DFT results

AM05+U+SOC gives rhombohedral CaSc2FeO6 (space group R-3) a DOS within ~0.2 eV of EF of 0.455 states/eV per atom, a maximum local spin moment of 3.861 μB and a maximum on-site orbital magnetic moment (absolute value) of 0.011 μB.
SOGGA11 predicts that tetragonal TiAgPtAl (space group I-4m2) (constrained to the TiCoPtAl lattice) has a DOS within ~0.2 eV of EF of 0.380 states/eV per atom and a Fermi velocity averaged over the Fermi surface of 2.416 10⁵ m/s.
r²SCAN predicts that tetragonal NaPtTl2F6 (space group I4/mmm) has a DOS within ~0.2 eV of EF of 0.511 states/eV per atom.
BEEF-vdW gives cubic Zr7Te (space group Fm-3m) a DOS within ~0.2 eV of EF of 1.176 states/eV per atom.